Computed values

At the DFT (LDA) level, orthorhombic WIn$_{2}$SbO$_{8}$ (No. 65) shows a DOS near E$_{F}$ (about ±0.4 eV) of 0.117 states/eV per atom.

According to optB86b-vdW, tetragonal CaAg$_{3}$Ga (No. 107) has a DOS near E$_{F}$ (about ±0.2 eV) of 0.427 states/eV per atom.

At the DFT-PBEsol level, orthorhombic Sc$_{2}$CoPt$_{3}$Ag$_{2}$ (No. 69) shows a magnetic moment of 0.07 μ_B/atom.

At the DFT-HSE06 level, monoclinic Sc$_{2}$YGaN$_{4}$ (No. 12) shows an electron effective mass of 0.35 m_e.

At the DFT-PBEsol level, rhombohedral SrSnSe$_{2}$ (No. 166) shows a harmonic average of the effective mass of holes over crystal directions of 0.297 m_e, a Voigt–Reuss–Hill shear modulus of 27.49 GPa, a Young's modulus E in the Hill approximation of 69.70 GPa, an elastic constant C$_{11}$ of 82.47 GPa and an elastic constant C$_{12}$ of 25.31 GPa.

According to r2SCAN+D3(BJ), HfSn2S3Se3 (P3m1) has a formation energy from the elements of -0.91 eV atom⁻¹.

According to DFT-HSE06, trigonal BaLaAu$_{2}$Sn$_{2}$ (No. 164) (remark: doubtful: it includes the strain energy of another functional's geometry) has a formation energy from the elements of -0.84 eV atom⁻¹.

At the r2SCAN+D3(BJ) level, monoclinic Bi$_{4}$Te$_{4}$I$_{3}$Cl (No. 8) shows an electron effective mass of 0.27 m_e.

At the DFT-r2SCAN level, rhombohedral B$_{5}$As$_{2}$P$_{3}$ (No. 160) shows a formation energy from the elements of -0.31 eV atom⁻¹.

At the DFT-PBEsol level, trigonal Nb$_{2}$V$_{2}$CN$_{3}$ (No. 156) shows a lowest optical phonon frequency at Γ (imaginary shown as negative) of 136.2 1/cm, a ρ$_{ab}$ (phonon-limited, 300 K) of 33.84 uOhm cm, a phonon-limited resistivity along the c axis at 300 K of 411.6 uOhm cm, an electron-phonon coupling constant λ of 0.533 and an average distance an electron travels between collisions at 300 K of 3.200 nm.

According to DFT-PBEsol, Pb3Ge5 (Pmm2) has a DOS near E$_{F}$ (about ±0.2 eV) of 0.170 states/eV per atom, a Voigt–Reuss–Hill shear modulus of 19.08 GPa, a Young's modulus E in the Hill approximation of 50.33 GPa, a ν$_{VRH}$ of 0.319, a longitudinal wave speed c$_{L}$ in a polycrystal of 3.199 km/s and a shear sound speed (polycrystalline) of 1.649 km/s.

According to GAM, hexagonal ordered Ba$_{0.5}$Sr$_{0.5}$ (No. 187) has a formation energy from the elements of 0.02 eV atom⁻¹.

According to DFT-r2SCAN, Ge13C (I-4m2) (remark: without LO-TO splitting) has a highest phonon wavenumber at q = 0 (without LO–TO splitting) of 471 1/cm.

According to rev-vdW-DF2, NbAsS (Immm) has a lowest optical phonon frequency at Γ (imaginary shown as negative) of -55.48 1/cm.

At the DFT-r2SCAN level, 6H-silicon carbide (No. 186) (biaxially strained by +1% in the (10$\bar{1}$0) plane, cell otherwise fixed) shows a ΔE vs. the undeformed cell of 3.792 meV/atom and a half-trace of the in-plane stress tensor (compression negative) of 5.762 GPa.

According to r2SCAN+rVV10, Ge2S3Te (P3m1) has a B$_{0}$ of 40 GPa.

According to DFT-PBEsol, BaAl2S4 (I422) has a cell volume per atom of 24.7 Å³/atom.

At the DFT-r2SCAN level, tetragonal TiGeO$_{4}$ (No. 113) shows a density of 5.175 g cm⁻³, a nearest-neighbor distance averaged over all atoms of 1.899 Å, an a of 4.491 Å, a cell parameter along the c axis of 5.870 Å and an average nearest-neighbor distance at the 6-coordinate Ti site of 1.955 Å.

According to DFT-HSE06, hexagonal YNi$_{3}$Cu$_{2}$ (No. 191) has a lowest optical phonon frequency at Γ (imaginary shown as negative) of 43.68 1/cm.

According to GFN1-xTB (tight binding), hexagonal ordered W$_{0.25}$Mo$_{0.75}$Se$_{2}$ (No. 187) (under uniaxial strain of +1.5% in the [11$\bar{2}$0] direction) (remark: doubtful: it relaxed to a cell whose proportions differ from the given one's by over 8%) has a computed energy band gap of 0.88 eV.

At the LDA+U+SOC level, AlTiSc$_{2}$O (P4/mmm, #123) shows a DOS near E$_{F}$ (about ±0.2 eV) of 0.708 states/eV per atom.

At the DFT-HSE06 level, rhombohedral Ta$_{2}$V$_{3}$Cr (No. 166) (fixed Zr$_{2}$V$_{3}$Cr cell) shows a DOS near E$_{F}$ (about ±0.2 eV) of 0.440 states/eV per atom.

According to DFT-PBEsol, tetragonal Pb$_{4}$S$_{2}$SeTe (No. 99) (under uniaxial strain of +1.5% in the [100] direction) has a ΔE vs. the undeformed cell of 1.102 meV/atom and an applied uniaxial stress (σ > 0 for tension) of 0.830 GPa.

At the DFT-HSE06 level, BaSr3Ge2Se8 (Pm) (remark: doubtful: it includes the strain energy of another functional's geometry) shows an E$_{mix}$ (ref. Ba$_{2}$GeSe$_{4}$ and Sr$_{2}$GeSe$_{4}$, both P21/m) of 10.66 meV/atom.